{"formula": "Ag1 Ba1 Pd1 Zn1", "sg": "No. 160", "case": "(11-20) slab, 9.0 Å thick layer", "xc": "MACE-MPA-0 (machine-learned potential)", "surface energy per unit area [J/m^2]": 0.60}
{"formula": "Al1 As1 Ga3 P3", "sg": "No. 25", "case": "(100) slab, 9.7 Å thick layer", "xc": "SCAN+rVV10", "remark": "doubtful: it includes the strain energy of another functional's geometry", "surface energy per unit area [J/m^2]": 1.01}
{"formula": "Ge1 Hf1 O8 Si2", "sg": "No. 35", "case": "(100) slab, 9.2 Å thick layer", "xc": "hybrid DFT (HSE06)", "surface energy per unit area [J/m^2]": 1.09}
{"formula": "Al1 Mg2 Na1 Se4", "sg": "No. 121", "case": "(100) slab, 6.3 Å thick layer", "xc": "DFT (PBEsol)", "surface energy per unit area [J/m^2]": 0.55}
{"formula": "F6 Mn1 Ni1", "sg": "No. 148", "case": "(11-20) slab, 7.4 Å thick layer", "xc": "DFT (r2SCAN)", "surface energy per unit area [J/m^2]": 1.16}
{"formula": "Co1 Cu1 In3", "sg": "No. 156", "case": "(11-20) slab, 6.6 Å thick layer", "xc": "hybrid DFT (HSE06)", "remark": "doubtful: it includes the strain energy of another functional's geometry", "surface energy per unit area [J/m^2]": 1.00}
{"formula": "V", "sg": "Im-3m", "case": "(10-10) surface, 11.1 Å film", "xc": "TM", "remark": "doubtful: it includes the strain energy of another functional's geometry", "surface energy per unit area [J/m^2]": 3.27, "measured": "V (bcc, Im-3m): mean surface energy 2.5 J/m²"}
{"formula": "Pd4Cu3In2", "sg": "C2/m", "case": "(010) surface, 8.1 Å film", "xc": "HISS", "remark": "doubtful: it includes the strain energy of another functional's geometry", "surface energy per unit area [J/m^2]": 1.31}
{"formula": "Au1 Bi2 Sr1", "sg": "No. 129", "case": "(100) slab, 7.1 Å thick layer", "xc": "DFT (r2SCAN)", "surface energy per unit area [J/m^2]": 0.48}
{"formula": "Ca1 Sr5", "sg": "No. 59", "case": "(010) slab, 6.2 Å thick layer", "xc": "rev-vdW-DF2", "remark": "doubtful: it includes the strain energy of another functional's geometry", "surface energy per unit area [J/m^2]": 0.48}
{"formula": "Cd5 Se3 Te2", "sg": "No. 119", "case": "(100) slab, 6.6 Å thick layer", "xc": "hybrid DFT (HSE06)", "surface energy per unit area [J/m^2]": 0.29}
{"formula": "Y2SSeH2", "sg": "P-3m1", "case": "(11-20) surface, 7.5 Å film", "xc": "r2SCAN+rVV10", "surface energy per unit area [J/m^2]": 1.24}
{"formula": "Hf1 Po1", "sg": "No. 194", "case": "(10-10) slab, 9.6 Å thick layer", "xc": "PET-MAD-S 1.6 (machine-learned potential)", "surface energy per unit area [J/m^2]": 0.36}
{"formula": "Gd1 Na1 Se2", "sg": "No. 166", "case": "(11-20) slab, 6.2 Å thick layer", "xc": "HSEsol", "remark": "doubtful: it includes the strain energy of another functional's geometry", "surface energy per unit area [J/m^2]": 0.89}
{"formula": "Ru2 W1 Zn1", "sg": "No. 123", "case": "(110) slab, 6.5 Å thick layer", "xc": "DFT (PBEsol)", "surface energy per unit area [J/m^2]": 2.65}
{"formula": "Al1 Ni1 Pd1 Ti1", "sg": "No. 216", "case": "(110) slab, 12.8 Å thick layer", "xc": "EAM (force field)", "surface energy per unit area [J/m^2]": 1.28}
{"formula": "Au3Ag", "sg": "P63/mmc", "case": "(0001) surface, 4.8 Å film", "xc": "MS0", "surface energy per unit area [J/m^2]": 0.77}
{"formula": "Ag2 S2 Sn1 Te1", "sg": "No. 36", "case": "(100) slab, 18.4 Å thick layer", "xc": "hybrid DFT (HSE06)", "surface energy per unit area [J/m^2]": 0.14}
{"formula": "Ce1 O6 Ti2", "sg": "No. 162", "case": "(10-11) slab, 13.0 Å thick layer", "xc": "r2SCAN+rVV10", "surface energy per unit area [J/m^2]": 1.02}
{"formula": "In1 Ir1 O4", "sg": "No. 13", "case": "(001) slab, 5.3 Å thick layer", "xc": "hybrid DFT (HSE06)", "remark": "doubtful: it includes the strain energy of another functional's geometry", "surface energy per unit area [J/m^2]": 1.08}
{"formula": "Al1 Se8 V4", "sg": "No. 216", "case": "(001) slab, 5.0 Å thick layer", "xc": "hybrid DFT (HSE06)", "remark": "doubtful: it includes the strain energy of another functional's geometry", "surface energy per unit area [J/m^2]": 0.07}
{"formula": "F1 H2 K2 Rb1", "sg": "No. 139", "case": "(110) slab, 11.2 Å thick layer", "xc": "DFT (PBEsol)", "surface energy per unit area [J/m^2]": 0.15}
{"formula": "Cr1 Mo2 W1", "sg": "No. 99", "case": "(110) slab, 8.7 Å thick layer", "xc": "hybrid DFT (HSE06)", "remark": "doubtful: it includes the strain energy of another functional's geometry", "surface energy per unit area [J/m^2]": 3.43}
{"formula": "RuN2", "sg": "Pnnm", "case": "(001) surface, 6.7 Å film", "xc": "DFT (PBEsol)", "surface energy per unit area [J/m^2]": 1.73}